{"compound": "dysprosium yttrium selenide Dy3Y2Se7", "space_group": "#12", "method": "DFT-r2SCAN", "ΔEf [eV/atom]": -2.17}
{"compound": "AuCu3-type ScIn3", "space_group": "#221", "method": "r2SCAN+rVV10", "ΔEf [eV/atom]": -0.41}